First-principles data

- RuCuAl₄ (R3̄m, No. 166): PET-MAD-S 1.6 (machine-learned potential) C44 39.07 GPa, Poisson's ratio from the Hill-averaged bulk and shear moduli 0.333
- ordered AlAs₀.₅Sb₀.₅ (R3m, No. 160): PET-MAD-S 1.6+D3(BJ) (machine-learned potential) C44 29.29 GPa, Poisson's ratio from the Hill-averaged bulk and shear moduli 0.271, HV (empirical estimate) 4.833 GPa, polycrystalline longitudinal sound velocity 5.025 km s⁻¹, polycrystalline shear wave velocity 2.815 km s⁻¹, Debye temperature from elastic constants 315.8 K